PBEsol run on tetragonal ordered Sc₀.₇₅Ga₀.₂₅N (P4/mmm), neutral gallium-site vacancy, 32-atom supercell, referenced to the pure elements finished: E_form = 4.72 eV
MACE-MPA-0 (machine-learned potential) run on tetragonal copper zinc tin sulfide Cu₂ZnSnS₄ (I-4), neutral antisite zinc on the tin sublattice, 32-atom supercell, referenced to the pure elements finished: E_form = -0.14 eV
PBEsol run on trigonal indium gallium aluminum arsenide In₃Ga₂AlAs₆ (P3m1), neutral indium-site vacancy (site 3 of 3), 36-atom supercell, referenced to the pure elements (remark: doubtful) finished: E_form = 2.76 eV
LAK run on SiP, neutral phosphorus-site vacancy (site 2 of 3) in a sheet, Si-rich limit, 36-atom supercell (remark: doubtful: it includes the strain energy of another functional's geometry) finished: E_form = 2.73 eV
LDA run on zircon-type BNbO₄, neutral niobium-site vacancy, 36-atom supercell, referenced to the pure elements (remark: doubtful: it includes the strain energy of another functional's geometry) finished: E_form = 18.13 eV
PET-OMat-S (machine-learned potential) run on marcasite-type FeSe₂ (Pnnm), neutral interstitial iron, Fe-rich limit, 24-atom supercell finished: E_form = 1.51 eV
MACE-MPA-0+D3(BJ) (machine-learned potential) run on wurtzite AlP (P6₃mc), neutral aluminum-site vacancy, Al-rich limit, 36-atom supercell finished: E_form = 4.00 eV
PBE run on triclinic indium gallium arsenide InGa₅As₆ (P1), neutral gallium-site vacancy (site 4 of 5), 24-atom supercell, referenced to the pure elements (remark: doubtful: it includes the strain energy of another functional's geometry) finished: E_form = 2.64 eV
PBEsol run on trigonal platinum silicide Pt₂Si (P31m), neutral silicon-site vacancy (site 2 of 2), Si-rich limit, 27-atom supercell finished: E_form = 3.01 eV
r2SCAN run on rhombohedral magnesium cadmium zinc oxide Mg₂CdZn₃O₆ (R3), neutral interstitial magnesium, 24-atom supercell, referenced to the pure elements (remark: doubtful: it includes the strain energy of another functional's geometry) finished: E_form = 1.09 eV
PET-MAD-S 1.6 (machine-learned potential) run on NbTi3O8 (Cmmm), neutral Ti vacancy (site 1 of 2), 24-atom cell, from the pure elements finished: E_form = 10.74 eV
AM05 run on InAlAsSb (R3m), neutral In-on-As antisite, 28-atom cell, from the pure elements (remark: doubtful: it includes the strain energy of another functional's geometry) finished: E_form = 0.97 eV
optB86b-vdW run on tetragonal thorium chromium silicide ThCr₂Si₂ (I4/mmm), neutral hydrogen in an interstitial position, 25-atom supercell, referenced to the pure elements (remark: doubtful: it includes the strain energy of another functional's geometry) finished: E_form = 0.27 eV
LDA run on tetragonal ordered ZnSe₀.₅S₀.₅ (P-4m2), neutral antisite sulfur on the selenium sublattice, 32-atom supercell, referenced to the pure elements finished: E_form = -0.53 eV
PBEsol run on CdZn2S3 (P3m1), neutral Cd vacancy, 24-atom cell, from the pure elements (remark: doubtful: it includes the strain energy of another functional's geometry) finished: E_form = 3.63 eV
LDA run on tetragonal Zr₂Fe, neutral iron-site vacancy, Zr-rich limit, 24-atom supercell (remark: doubtful: it includes the strain energy of another functional's geometry) finished: E_form = 1.40 eV